DFT results

One CO molecule in a-SiCN:H (39 at.% H, Si₃₆N₂₂C₂₈H₅₄) was studied in PBE0-D3(BJ) on r²SCAN+rVV10 geometries (remark: not checked against measurements; the glass is a bond-switching model; for the intact gas, which may also react with the glass), where its dissolution energy at the most favourable site (referenced to the free gas, negative for binding, 5-cell median) equals -0.30 eV.
Within r²SCAN+rVV10, one Xe atom in amorphous phase of Si₄O₅N₂ (remark: not checked against measurements; a learned potential made the glass) is found to have a dissolution energy at the most favourable site (referenced to the free gas, negative for binding, 5-cell median) of 0.25 eV and a ΔE_sol with ZPE (most stable site, relative to the free gas, < 0 if bound, median of 5 cells) of 0.27 eV.
Within r²SCAN+rVV10, one CO molecule in amorphous SiN:H containing 20 at.% hydrogen (modeled as Si₄₄N₆₂H₂₆) (remark: not checked against measurements; the glass is a bond-switching model; for the intact gas, which may also react with the glass) is found to have a dissolution energy at the most favourable site (referenced to the free gas, negative for binding, 5-cell median) of -0.04 eV and a ΔE_sol with ZPE (most stable site, relative to the free gas, < 0 if bound, median of 5 cells) of 0.00 eV.
Within rev-vdW-DF2 on r²SCAN+rVV10 geometries, one Ar atom in amorphous Al2SiO5 (remark: not checked against measurements; a learned potential made the glass; in some cells counted from a lower form of the glass) is found to have a dissolution energy at the most favourable site (referenced to the free gas, negative for binding, 5-cell median) of 0.40 eV.
One Ne atom in Si₂₂C₂₂O₃₃H₆₆ supercell representing low-k OSG (SiCOH) with one terminal methyl per Si was studied in PBE0-D3(BJ) on r²SCAN+rVV10 geometries (remark: not checked against measurements; the glass is a bond-switching model), where its dissolution energy at the most favourable site (referenced to the free gas, negative for binding, 5-cell median) equals -0.06 eV.
Within rev-vdW-DF2 on r²SCAN+rVV10 geometries, one Xe atom in carbon-doped oxide (SiCOH) with two CH3 for every three Si (amorphous Si₂₇C₁₈O₄₅H₅₄ model) (remark: not checked against measurements; the glass is a bond-switching model) is found to have a dissolution energy at the most favourable site (referenced to the free gas, negative for binding, 5-cell median) of -0.18 eV.
Within PBE0-D3(BJ) on r²SCAN+rVV10 geometries, one Ar atom in amorphous phase of TiO₂ (remark: not checked against measurements; a learned potential made the glass) is found to have a dissolution energy at the most favourable site (referenced to the free gas, negative for binding, 5-cell median) of 1.04 eV.
One Ne atom in amorphous phase of ZrO₂ was studied in r²SCAN+rVV10 (remark: not checked against measurements; a learned potential made the glass), where its dissolution energy at the most favourable site (referenced to the free gas, negative for binding, 5-cell median) equals 0.29 eV and its ΔE_sol with ZPE (most stable site, relative to the free gas, < 0 if bound, median of 5 cells) equals 0.32 eV.